First-principles data

[rev-vdW-DF2] Si2Cl6 on unpassivated, bare Mo(110), coverage 0.89 per nm², reacted: split into 2 × SiCl (on Mo) and 4 × Cl (on Mo), 1 Si-Si and 4 Si-Cl bonds opened (remark: the same calculation in r2SCAN+rVV10 missed its lab check; other products may be lower): reactive adsorption energy relative to the gas-phase molecule (negative = exothermic) = -8.48 eV
[ωB97M-V//r2SCAN+rVV10] α-cristobalite SiO2(101) with 4.9 Q3 silanols (single Si-OH) per nm², reaction O-GaEt2* → O-GaHEt* + CH2=CH2 (β-hydride elimination; following O-H* + GaEt3 → O-GaEt2* + C2H6; the grafted Ga is bonded to one O and one OH of the surface), 1.63 nm² simulation cell (remark: not checked against measurements): Ea = 2.22 eV, ΔE‡_rev (adsorbed products) = 0.88 eV
[dielectric-dependent range-separated hybrid r2SCAN] Nb_W point defect in suspended monolayer 2H-WS2 (remark: a charge is only barely stable): lowest-energy charge state for a mid-gap Fermi level = -1 e, highest stable charge state = 1 e, lower limit of the stable charge-state range = -1 e
[r2SCAN] monoclinic hafnium oxide, Cr incorporated on the Hf sublattice (Cr_{Hf}), net magnetization 1 μB (q = +1), 2 μB (q = 0) (remark: this method missed its lab check): E(1+/0) - E_VBM = 0.47 eV, E_CBM - E(1+/0) = 4.11 eV
[r2SCAN on r2SCAN+rVV10 geometries] Al2O3(0001) (α phase, clean surface), surface O atom (bonded to 3 Al, and to Mo of the adsorbate; 0.2 Å below the adsorbate-free surface's top heavy atom) beside the adsorbed product of the step MoF6 → MoF5* + F*, surface coverage 0.73 nm⁻² (remark: the product may have lower forms): Q_Bader of O (ground state) = -1.43 e
[r2SCAN+rVV10//rev-vdW-DF2] reaction Ta(N(CH3)2)2(NH3)* → Ta(N(CH3)2)2* + NH3* on N-terminated ε-TaN(10-11) (remark: this method puts whole depositions too far uphill): reaction energy with each species adsorbed separately = -0.53 eV
[PW6B95-D3(BJ)//ωB97X-D3(BJ)] reaction of Al(CH3)2Cl with N2H4 to form Al(NH2NH)(CH3)Cl and CH4 in the gas phase (remark: the same calculation in ωB97M-V missed its lab check on activation energies): singlet TS enthalpy relative to isolated reactants (T = 298 K) = 15.4 kJ/mol
[PBEsol at r2SCAN's lattice] HZO (HfZrO4) in Pc, C incorporated on the O sublattice paired with a H interstitial defect (C_{O}–H_{i}), polar orthorhombic phase, Hf and Zr in alternate (001) planes, charge +3, at a 3-fold site of O, C1 symmetry, local vibrational mode: the 3rd highest of 5, a bend or wag of H across its bond to C (remark: the structure may be metastable in r2SCAN): wave number within the harmonic approximation = 1134 cm-1
[r2SCAN+rVV10] isolated Cu atom on a suspended pristine 1T-SnS2 monolayer (remark: this method missed its lab check): E_bind at the most favourable binding site, free-atom reference, positive when bound = 3.16 eV, transition-state energy for penetration relative to the free atom = -1.03 eV, lowest-energy-site energy with respect to bulk copper = 0.97 eV, E_f of the penetration transition state (μ_Cu = bulk Cu) = 3.11 eV
[PBEsol] Si-doped polar orthorhombic ZrO2 (Pca2₁) with Si on 6.25% of cation sites, (001) thin film, in-plane biaxial strain -3%, one Zr30Si2O64 quasirandom supercell, homogeneous ferroelectric switching along the polar/spacer layer-exchange path (remark: not checked against measurements): ferroelectric switching barrier = 40.2 meV per formula unit, reaction energy of polarization switching, E_final − E_initial, without dopant rearrangement = 0.0 meV per formula unit, half of the polarisation reversal 2P_s along the c-axis = 57.2 μC/cm2
[LDA] HfO2 in the tetragonal P42/nmc phase with 3.12% lanthanum and 3.12% tantalum substitution on the cation sublattice, fully relaxed, single Hf30LaTaO64 SQS (remark: the same calculation in r2SCAN+rVV10 missed its lab check; the tetragonal cell is distorted, and is tetragonal only on average): ΔE relative to the polar Pca2_1 phase = 57.3 meV per formula unit
[LAK] SrZnSi in P63/mmc, r²SCAN geometry: (ρ₀λ)_a, constant mean free path = 82.5 ×10⁻¹⁶ Ω m², (ρ₀λ)_c, constant mean free path = 253 ×10⁻¹⁶ Ω m², resistivity × mean free path (constant MFP, based on direction-averaged conductivity) = 106 ×10⁻¹⁶ Ω m²
[PBE0-D3(BJ)] gas-phase reaction Ta(OMe)5 + H2 → TaH(OMe)4 + MeOH (remark: not checked against measurements; the saddle lies below the separated products): enthalpy of activation at 298 K (one step, relative to separated reactants) = 99.1 kJ/mol, Eyring activation entropy of one step at 298 K and 1 bar, with separated reactants as reference = -125 J/(mol K)
[r2SCAN] Mn at the Σ3 symmetric tilt boundary with (112) boundary plane and [1-10] tilt axis in fcc Cu, area per solute atom of 0.63 nm² (remark: only its sign was checked against measurements): solute-induced change in the work of separation per solute atom in the Rice-Wang model, lowest-energy site on either fracture surface (negative = embrittling) = 0.02 eV, Δ(2γ_int), solute at its most stable site on either fracture surface = 0.01 J m⁻²
[r2SCAN with HSE06 band edges] macedonite (lead titanate), W interstitial defect (W_{i}) (remark: a lower state may be missing; spin-orbit coupling matters here, and is left out; less sure for a partly filled d or f shell; an unsure finite-size correction; the host's gap is unsure; the guest may have taken a host atom's site): E(6+/5+) - E_VBM = 1.73 eV, E_CBM - E(6+/5+) = 1.32 eV, E(5+/3+) - E_VBM = 1.82 eV, E_CBM - E(5+/3+) = 1.24 eV
[PBE0-D3(BJ)] gaseous AlBr3(PMe3): Al-L bond length (L bound through Br) = 2.282 Å, Al-L bond length (L bound through P) = 2.395 Å, IAO partial charge of the central Al atom = 0.62 e, QTAIM charge on the central Al = 2.33 e
[ωB97M-V without VV10//ωB97X-D3(BJ)] gaseous ZrCl4(PH3), name: tetrachloro(phosphine)zirconium (remark: not checked against measurements): rotationally averaged electronic polarisability in the static limit = 18.9 Å³
[HSE06 + Boltzmann transport with a constant mean free path] Zr3Al3C5 in P63/mmc, r²SCAN geometry (remark: the same calculation in r2SCAN missed its lab check; so anisotropic that a polycrystal's value can lie far from the mean; numerically unsure, as it hardly conducts in one direction): apparent carrier concentration from the magnitude of the mean Hall coefficient at 295 K = 1.20 ×10²² cm⁻³
[HISS] InGaZnO4 in P2/m, Li on Zn's site next to a vacancy of In, with its cations ordered, on the In site with 6 O neighbours at a mean 2.19 Å, net spin 3 μB at charge +1 and 2 μB at charge 0 (remark: the same atoms are lower as another defect; the carrier changes its orbital on the way; such barriers missed their lab check, and real ones can be far lower): Marcus barrier height for electron trapping at the defect with charge +1 = 0.56 eV, Eb (Marcus), hole capture, q = 0 = 0.04 eV
[ωB97M-V/SMD//B3LYP-D4] fifth intermediate in the aqueous cleavage of the Si-N bond of Si(NH2)2F-NHSiH3 (a cluster model of silicon nitride) by HF2⁻, 4 further explicit waters, etchant at 1 mol/L, associative path; at this point: adduct: Wiberg bond index of the Si–N bond to the leaving group = 0.39, intrinsic atomic orbital (IAO) charge on the Si center = 1.84 e, IAO charge on the leaving N = -0.92 e
[transition-state theory on rev-vdW-DF2//r2SCAN+rVV10] clean (0001) surface of ruthenium, reaction SiH3(NiPr2) → SiH2(NiPr2)* + H* (SiH3(NiPr2) = (diisopropylamino)silane) at a full inhibitor layer of butanethiol (bound by BuSH → C4H9S* + ½ H2; 5.7 per nm²), less one molecule per cell,, 1.57 nm² supercell, gas pressure 10 Pa (remark: not checked against measurements; from a constrained structure, not a true saddle; other bonds change too; the top may be a constrained point on the way into the layer; with estimated vibrations): log10 kr (reverse reaction, kr in s⁻¹) at 250 °C = -2.7
[PBEsol] H-terminated Si(100)-(2×1) (one H per dimer atom), band of the twist of CH2 bonded to C and Si (mixed with the rock of CH3 bonded to C; the higher in wavenumber of 2 such; one mode per cell) at the reacting site after the step Si-H* + Si(nPr)(OMe)3 → Si-Si(nPr)(OMe)2* + MeOH, slab model with a cell area of 1.2 nm² (remark: not checked against measurements; the product may have lower forms; rough, from few k-points): infrared intensity per cell, sum of the two in-plane polarizations = 1.7 km/mol
[transition-state theory on r2SCAN+rVV10] amorphous Si3N4, surface groups: 4.3 NH2/nm² + 4.3 NH/nm², (2,4-dimethylpentadienyl)(ethylcyclopentadienyl)ruthenium adsorbed on a full inhibitor layer of butanal (bound by butanal → C4H8O*; 0.9 per nm²), 1.16 nm² periodic slab model (remark: not checked against measurements; crowded by its periodic images; one patch of a glass that a learned potential made; the slab has a lower form; with estimated vibrations): activation energy for molecular desorption from the Arrhenius equation at 250 °C = 0.92 eV, log10 of the desorption prefactor of the molecularly adsorbed species in s⁻¹ at 250 °C = 18.9, log10[k_des,mol (s⁻¹)] at 150 °C = 7.9, log10[k_des,mol (s⁻¹)] at 250 °C = 10.0, log10[k_des,mol (s⁻¹)] at 350 °C = 11.4
[r2SCAN] polar orthorhombic (Pca21) HfO2 with Sr on 3.12% of the cation sites and compensating vacancies on 1.56% of the O sites, (111) film, +3% biaxial strain, one Hf31SrO63 SQS, lowest-barrier unconstrained switching path found, 32 f.u. (remark: not checked against measurements; the path passes a structure below both polar states): ferroelectric switching barrier = 19.0 meV per formula unit